Simulation summary

DFT-r2SCAN run on cubic NaSrCoH6 (F-43m) finished: electron effective mass = 0.75 m_e
rSCAN run on rhombohedral SrCa2Tl4O9 (R32) finished: electron effective mass = 0.31 m_e
DFT-r2SCAN run on tetragonal MgNa2SiSe4 (I-42m) finished: electron effective mass = 0.27 m_e
r²SCAN+D3(BJ) run on monoclinic C18H14N2S4 (P21/c), biaxial ε∥ = +1%, (100) plane (remark: doubtful) finished: electron effective mass = 3.44 m_e
DFT-PBEsol run on InGa5P2As4 (Pm), +2.4% biaxial strain in the (001) plane, other dimensions held (remark: doubtful: the gap is so narrow that the bands may be inverted) finished: electron effective mass = 0.02 m_e
DFT-PBEsol run on monoclinic CaGa4O7 (C2/c), ε_[100] = +2.4%, uniaxial finished: electron effective mass = 0.35 m_e
DFT-r2SCAN run on Pb3GeO5 (P-43m) finished: electron effective mass = 0.24 m_e
rev-vdW-DF2 run on rhombohedral ordered GaTe0.5S0.5 (R3m), ε_[1-100] = -2%, uniaxial finished: electron effective mass = 0.16 m_e
GFN1-xTB (tight binding) run on hexagonal BP (P63/mmc), biaxial ε∥ = +1.5%, (0001) plane (remark: doubtful) finished: electron effective mass = 0.28 m_e [measured: unstrained BP (zincblende, F-43m): electron mass = 0.67 m_e (300 K)]
AM05 run on orthorhombic PbZn2O3 (Immm), at a pressure of 5 GPa finished: electron effective mass = 0.90 m_e
HISS run on rhombohedral InGa6N7 (R3) finished: electron effective mass = 0.21 m_e
MGGAC run on cubic Hf3N4 (I-43d), ε_[111] = -2.4%, uniaxial finished: electron effective mass = 0.42 m_e
DFT-r2SCAN run on AlTaN2O (P4mm), at 10 GPa finished: electron effective mass = 0.53 m_e
AK13 run on ZnInAsSe (R3m) finished: electron effective mass = 0.12 m_e
rSCAN run on monoclinic MgGeO3 (P21/m) finished: electron effective mass = 0.39 m_e
DFT-r2SCAN run on Mg3Zn5S6Te2 (P3m1) finished: electron effective mass = 0.24 m_e
r²SCAN+D3(BJ) run on trigonal ordered Ga0.875Al0.125Se (P3m1) finished: electron effective mass = 0.44 m_e
GLLB-SC run on C10H14O4Pt (P-1), at 1.5 GPa (remark: doubtful) finished: electron effective mass = 3.27 m_e
DFT-PBEsol run on cubic InSn2TaO6 (Fm-3m) finished: electron effective mass = 0.25 m_e
DFT-r2SCAN run on rhombohedral Cs4MgAs2 (R-3m) finished: electron effective mass = 0.27 m_e
DFT-r2SCAN run on monoclinic Mg4Hg2SeTe5 (Cm) finished: electron effective mass = 0.13 m_e
DFT-r2SCAN run on orthorhombic ordered In0.25Al0.75P0.25Sb0.75 (Pmm2) finished: electron effective mass = 0.15 m_e
SCC-DFTB+LJ (tight binding) run on C10H6S2 (P-1), at 1.5 GPa (remark: doubtful) finished: electron effective mass = 4.41 m_e
DFT-PBEsol run on triclinic ordered Sr2AsCl0.5Br0.5 (P-1) finished: electron effective mass = 0.33 m_e
GLLB-SC run on trigonal Pb5SnS3Te3 (P3m1), ε_[0001] = +1.2%, uniaxial finished: electron effective mass = 0.17 m_e
r²SCAN+D3(BJ) run on orthorhombic GaAlSe3 (Cmc21) finished: electron effective mass = 0.39 m_e
v2-sregTM run on orthorhombic Th4N2Sb2SO (C222) finished: electron effective mass = 0.30 m_e
DFT-PBEsol run on monoclinic BaCuBiS3 (P21/m), ε_[010] = +1.5%, uniaxial finished: electron effective mass = 0.37 m_e
TM run on rhombohedral Li2TeBr6 (R-3) (remark: doubtful) finished: electron effective mass = 1.18 m_e
mBJ run on tetragonal WO3 (P-421m), shear strain of +4.5% between the [110] and [001] directions finished: electron effective mass = 0.48 m_e [measured: unstrained WO3 (P21/c): electron mass = 0.9 m_e (298 K, approximate value)]
HLE17 run on monoclinic ZnSnGeO5 (C2/c) finished: electron effective mass = 0.31 m_e
DFT-PBEsol run on monoclinic Ta2NbVO10 (Cm) (remark: doubtful) finished: electron effective mass = 0.65 m_e